Calculated properties

ZrV2 (space group I41/amd), Hf substituting for Zr, under -1.2% of biaxial strain in the (001) plane, 1 in 8 / PBEsol / N(E) within ~0.4 eV of EF: 1.760 states/eV per atom
CSi3 (space group Fmm2) / PBE / N(E) within ~0.4 eV of EF: 0.122 states/eV per atom
Pt₅La (space group P6/mmm), neutral Pt self-interstitial (Ptᵢ), 36-atom simulation cell / PBEsol / N(E) within ~0.4 eV of EF: 0.657 states/eV per atom
lautite (CuAsS), Co incorporated on the Cu sublattice (Co_{Cu}), 1-in-8 replacement / PBE / N(E) within ~0.4 eV of EF: 0.185 states/eV per atom / spin polarisation in the vicinity of the Fermi level: -33.90 % / total spin magnetic moment of the cell: 1.867 μ_B / maximum local spin moment: 1.480 μ_B